Calculated properties

clean InP(001)-(2×4), heterodimer-terminated, reaction H2Se(g) → SeH* + H* (dissociative adsorption; SeH goes to the In atom and H to the P atom) at the two atoms of one dimer (bare In and bare P), 2.77 nm² cell | r²SCAN+rVV10 | ΔZPE (adsorbed reactants → transition state) -0.07 eV | zero-point energy correction to the transition-state energy relative to the separated reactants -0.02 eV | vibrational zero-point contribution to the adsorption energy ΔE<sub>ads</sub> in the pre-reaction complex 0.04 eV | ZPE correction to ΔE<sub>r</sub>, separated reactants → product 0.05 eV
(10-10)-oriented β-Si<sub>3</sub>N<sub>4</sub> covered by NH<sub>2</sub> and NH species at respective areal densities of 4.5 and 4.5 per nm², etch step (*N)2SiF2 + HF(g) → (*N)SiF3 + *NH (HF breaking the Si-N back bond, with a neighbouring group of the surface as the proton's relay; once the site has reacted with 1 HF), 1.32 nm² cell | r²SCAN+rVV10 | ZPE correction to E<sub>a</sub> (adsorbed state → TS) -0.05 eV | ZPE correction to the transition-state energy relative to the separated reactants 0.01 eV | ZPE(adsorbed reactant state) − ZPE(separated reactants) 0.06 eV | zero-point term in the energy of reaction, referenced to the separated reactants 0.13 eV
amorphous SiO2 with 4.1 OH per nm², reaction O-H* + O-Ni(iPr-amd)* → (O)2Ni* + HiPr-amd (later ligand exchange; following O-H* + Ni(iPr-amd)2 → O-Ni(iPr-amd)* + HiPr-amd; the grafted Ni is bonded to one O of the surface; iPr-amd = N,N'-diisopropylacetamidinato), 1.45 nm² cell | r²SCAN+rVV10 (remark: one patch of a glass that a learned potential made) | E<sub>ZPE</sub>(TS) − E<sub>ZPE</sub>(initial state) -0.09 eV
LiF (100), ligand transfer F* + SiHCl(CH3)2 → H* + SiFCl(CH3)2, which hands H to a top Li atom (originally bonded to 5 F), 1.18 nm² cell | r²SCAN+rVV10 (remark: the saddle may be that of another motion) | ΔZPE of activation from the adsorbed state -0.10 eV | zero-point energy correction to the transition-state energy, relative to the separated reactants -0.09 eV
otherwise uncovered (110) surface of InSb, reaction AsH3(g) + Cl* → AsH2* + HCl(g) (exchange with a surface group; the molecule's H atom bonds to the surface group's Cl atom, and the rest of the molecule stays on the surface) at a surface In atom, a neighbouring Sb bears H, 1.80 nm² cell | r²SCAN+rVV10 | zero-point vibrational energy (ZPVE) correction to the barrier height, measured from the adsorbed state -0.12 eV | zero-point energy correction to the transition-state energy relative to the separated reactants -0.07 eV | change in the pre-reaction adsorption energy on including ZPE 0.05 eV | ΔZPE of reaction (separated reactants → separated products) -0.02 eV
Si(110) surface with each topmost Si atom bonded to one H atom, etch step (*Si)(*SiH)2SiCl + HF(g) → (*Si)(*SiH)SiClF + *SiH2 (HF breaking the Si-Si chain bond), 1.25 nm² cell | r²SCAN+rVV10 | ZPE correction to E<sub>a</sub> (adsorbed state → TS) -0.13 eV | ZPE correction to the transition-state energy relative to the separated reactants -0.07 eV | ZPE(adsorbed reactant state) − ZPE(separated reactants) 0.05 eV | zero-point term in the energy of reaction, referenced to the separated reactants 0.04 eV
dimerized Ge(100)-(2×1), θ(H) = 1 ML, one H on every dimer atom, reaction Ge-H* + SiH2(NEt2)2 → Ge-SiH2(NEt2)* + HNEt2 (ligand exchange on a hydrogen-ended surface), 1.28 nm² cell | r²SCAN+rVV10 | zero-point vibrational energy (ZPVE) correction to the barrier height, measured from the adsorbed state 0.14 eV | zero-point energy correction to the transition-state energy relative to the separated reactants 0.15 eV | change in the pre-reaction adsorption energy on including ZPE 0.00 eV | ΔZPE of reaction (separated reactants → separated products) 0.08 eV
surface-fluorinated α-Al<sub>2</sub>O<sub>3</sub>(0001), 15.3 F nm⁻², ligand transfer F* + GaCl3 → Cl* + GaFCl2, which hands Cl to a top Al atom (originally bonded to 3 O and 3 F), 1.37 nm² cell | r²SCAN+rVV10 | ΔZPE of activation from the adsorbed state -0.01 eV | zero-point energy correction to the transition-state energy, relative to the separated reactants 0.00 eV | ZPE contribution to the adsorption energy of the unreacted adsorbed state 0.01 eV
otherwise H-terminated C(110) diamond surface, reaction NH2* → NH* + H* (decomposition of an adsorbed fragment; the group's H moves to a surface C atom that is bonded to its site) at two bonded surface atoms (C-NH2 and bare C), 1.07 nm² cell | r²SCAN+rVV10 | zero-point correction to the reaction barrier -0.16 eV | zero-point correction to the reaction energy -0.03 eV
otherwise clean AlAs(110), reaction H2(g) + CH3* → H* + CH4(g) (exchange with a surface group; the molecule's H atom bonds to the surface group's C atom, and the rest of the molecule stays on the surface) at a surface Al atom, a neighbouring As bears H, 1.36 nm² cell | r²SCAN+rVV10 | zero-point vibrational energy (ZPVE) correction to the barrier height, measured from the adsorbed state 0.00 eV | zero-point energy correction to the transition-state energy relative to the separated reactants 0.08 eV | change in the pre-reaction adsorption energy on including ZPE 0.07 eV | ΔZPE of reaction (separated reactants → separated products) 0.16 eV
otherwise bare β2(2×4)-reconstructed InAs(001) surface, reaction H2(g) + Cl* → H* + HCl(g) (exchange with a surface group; the molecule's H atom bonds to the surface group's Cl atom, and the rest of the molecule stays on the surface) at a surface In atom at the trench's edge, a neighbouring As bears H, 2.96 nm² cell | r²SCAN+rVV10 | zero-point vibrational energy (ZPVE) correction to the barrier height, measured from the adsorbed state -0.02 eV | zero-point energy correction to the transition-state energy relative to the separated reactants 0.04 eV | change in the pre-reaction adsorption energy on including ZPE 0.06 eV | ΔZPE of reaction (separated reactants → separated products) 0.04 eV
pristine monoclinic ZrO<sub>2</sub>(-111), ligand transfer O* + COCl2 → O-COCl* + Cl*, which hands Cl to a top Zr atom (originally bonded to 6 O), 1.33 nm² cell | r²SCAN+rVV10 | ΔZPE of activation from the adsorbed state -0.02 eV | zero-point energy correction to the transition-state energy, relative to the separated reactants 0.02 eV | ZPE contribution to the adsorption energy of the unreacted adsorbed state 0.03 eV | zero-point correction to ΔE<sub>r</sub>, infinitely separated reactants to product 0.08 eV
InF<sub>3</sub> (01-12), ligand transfer F* + SiBr4 → Br* + SiFBr3, which hands Br to a top In atom (originally bonded to 6 F), 1.17 nm² cell | r²SCAN+rVV10 | ΔZPE of activation from the adsorbed state -0.01 eV | zero-point energy correction to the transition-state energy, relative to the separated reactants 0.00 eV | ZPE contribution to the adsorption energy of the unreacted adsorbed state 0.01 eV | ΔZPE of reaction (separated reactants → separated products) 0.01 eV